gaseous Mg(NHMe)(NEtMe)⁺, doublet, cation of: (ethylmethylamido)(methylamido)magnesium by ωB97X-D3(BJ) → minimum center–ligand bond length r(Mg–N) 1.854 Å, max. central atom-ligand distance d(Mg-N) 2.059 Å, N–Mg–N valence angle 179 degrees